Calculated properties

V_O–F complex near the a-SiO2/a-InGaZnO4 interface, 1.6 Å from interface 1 on the amorphous SiO2 side by HSE06 (remark: one site in one model; shallow levels aren't counted; includes a wider rearrangement of the stack) -> stable charge across the gap of amorphous InGaZnO4 1 e
vacant O site near the boundary between non-crystalline Al2O3 and non-crystalline InGaZnO4, 3-coordinated site (all Al) in amorphous Al2O3, 3.1 Å away from interface 2 by TASK (remark: one site in one model; shallow levels aren't counted; a lower structure may be missing) -> stable charge across the gap of amorphous InGaZnO4 2 e